With r²SCAN (VASP, relaxed, spin orbit: False), we obtain for Sb substituting for Si in atomic plane 1 of the interface between amorphous Ti0.50(Si,Ge)0.50 and Si0.5Ge0.5 (site 1, coordinated by 2 Ge and 2 Si, sample 11) an impurity segregation energy from the bulk of -1.04 eV, a ΦBn shift of -0.449 eV and a ΔV (doped − undoped) of 8.96 Å3. With HSE06+SOC, we obtain for a-Ti0.50(Si,Ge)0.50/Si0.5Ge0.5 contact sample #18 with Si-site B (plane 1, site #1, neighbors 1 × Ti, 1 × Ge, 3 × Si) an impurity segregation energy from the bulk of -0.855 eV and a ΦBn shift of 0.186 eV. With r²SCAN (VASP, relaxed), we obtain for interstitial Se in the amorphous film of an a-Ti0.50Si0.50/Si contact (site 1, 4 Ti and 6 Si neighbors, wide sample 1) an impurity segregation energy from the bulk of -0.553 eV, a ΦBn shift of -0.0769 eV and a ΔV (doped − undoped) of 11.6 Å3. Calculations on Si-site Sn at the junction of amorphous Ti0.50Si0.50 with Si (sample no. 10, layer 1, site no. 2, local environment: 2 Ti, 2 Si) with HSE06+SOC yield an impurity segregation energy from the bulk of -0.689 eV and a ΦBn shift of 0.00943 eV. Calculations on substitutional P on Si site 3 of plane 3, with 4 Si nearest neighbors, in sample 2 of an amorphous Co0.50Si0.50 contact to Si with r²SCAN (our DFT code, unrelaxed) yield an impurity segregation energy from the bulk of -0.614 eV and a ΦBn shift of -0.642 eV. With HSE06+SOC, we obtain for B substituting for Ge on the film side of the interface between Ge and amorphous Ni0.50Ge0.50 (sample 2, site 11, coordinated by 5 Ni and 2 Ge) an impurity segregation energy from the bulk of -0.405 eV and a ΦBn shift of 0.0764 eV. Calculations on the S-doped a-Ti0.50(Si,Ge)0.50/Si0.5Ge0.5 contact (sample 19, dopant on Ge site 3 in plane 1, next to 1 Ti, 2 Ge and 1 Si) with r²SCAN (VASP, relaxed) yield an impurity segregation energy from the bulk of -2.17 eV, a ΦBn shift of -0.499 eV and a ΔV (doped − undoped) of -2.77 Å3. With r²SCAN (VASP, relaxed), we obtain for substitutional Sn on Si site 1 of plane 4, with 4 Si nearest neighbors, in sample 4 of an amorphous Hf0.50Si0.50 contact to Si an impurity segregation energy from the bulk of 0.161 eV, a ΦBn shift of 0.00181 eV and a ΔV (doped − undoped) of 7.59 Å3.